HfO2 [P21/c], baddeleyite structure, axes a < b < c, β = 100°, in tension along [001], other stresses relaxed | DFT (r2SCAN) | d(Hf–O) of the most stretched bond at tensile strain ε = 7.5%: 2.439 Å | d(Hf–O) of the most stretched bond at tensile strain ε = 7.8%: 2.485 Å